DFT results

| compound | space group | method | modulus of rigidity (G) [GPa] | modulus of elasticity in tension [GPa] |
|---|---|---|---|---|
| Ti₂W | I4/mmm | r²SCAN | 44 | 121 |
| FeWO₄ | Cmmm | r2SCAN+U | 107 | 278 |